Calculated properties

With DFT-r2SCAN, we obtain for Sc12Zr3N16 (Im-3m, #229) a net spin moment of 0.00 Bohr magnetons per atom.
Calculations on Ni4SnSb12 (Im-3, #204) with DFT-r2SCAN yield a net spin moment of 0.00 Bohr magnetons per atom.
Calculations on Ca11As4Se5 (P-1, #2) with DFT-r2SCAN yield a net spin moment of 0.00 Bohr magnetons per atom.
Calculations on Mn2C (Pnnm, #58) with DFT-r2SCAN yield a net spin moment of 1.77 Bohr magnetons per atom.
Calculations on Nb4Al4Si2C9 (P-3m1, #164) with DFT-PBEsol yield a net spin moment of 0.00 Bohr magnetons per atom.
Calculations on KSrY(BO3)2 (R3m, #160) with DFT-HSE06 yield a net spin moment of 0.00 Bohr magnetons per atom.
With DFT-PBEsol, we obtain for Li2Ti9N12 (C2/m, #12) a net spin moment of 0.00 Bohr magnetons per atom.
Calculations on TiNiB2 (Cmcm, #63) with DFT-r2SCAN yield a net spin moment of 0.00 Bohr magnetons per atom.
Calculations on BaMg2Bi2 (P3m1, #156) with r2SCAN+rVV10 yield a net spin moment of 0.00 Bohr magnetons per atom.
With DFT-HSE06, we obtain for BeGa2SiN4 (Pc) a net spin moment of 0.00 Bohr magnetons per atom.
With r2SCAN+rVV10, we obtain for HgZnBeTe3 (C2221, #20) a net spin moment of 0.00 Bohr magnetons per atom.
With DFT-r2SCAN, we obtain for half-Heusler NbCoSb (F-43m) a net spin moment of 0.33 Bohr magnetons per atom.
With HSE06+D3, we obtain for CsZn2AlTe4 (C2221, #20) a net spin moment of 0.00 Bohr magnetons per atom.
With r2SCAN+rVV10, we obtain for Mg4Cd10SnTe16 (Cm, #8) a net spin moment of 0.00 Bohr magnetons per atom.
With DFT-r2SCAN, we obtain for Mg5PtV12O36 (P-1) a net spin moment of 0.00 Bohr magnetons per atom.
With rev-vdW-DF2, we obtain for MoTeSe (C2/m) a net spin moment of 0.00 Bohr magnetons per atom.
With r2SCAN+rVV10, we obtain for K2NH2 (C2, #5) a net spin moment of 0.00 Bohr magnetons per atom.
With BEEF-vdW, we obtain for GdScWO6 (P321, #150) (remark: the magnetic order is undecided) a net spin moment of 0.26 Bohr magnetons per atom.
Calculations on BiBO3 (bismuth orthoborate) (Cc, #9) with DFT-r2SCAN yield a net spin moment of 0.00 Bohr magnetons per atom.
With DFT-r2SCAN, we obtain for Zn2Sn2As3N (C2) a net spin moment of 0.00 Bohr magnetons per atom.
With DFT-r2SCAN, we obtain for Ca5Mg4N6 (P21/c, #14) a net spin moment of 0.00 Bohr magnetons per atom.
Calculations on PbFCl-type strontium fluoroiodide with r2SCAN+rVV10 yield a net spin moment of 0.00 Bohr magnetons per atom.
With r2SCAN+rVV10, we obtain for NdAuS2 (R-3m) (remark: 4f moments left out) a net spin moment of 0.00 Bohr magnetons per atom.
With HSEsol, we obtain for AlSi2B4O5N4(OH) (P-1) a net spin moment of 0.00 Bohr magnetons per atom.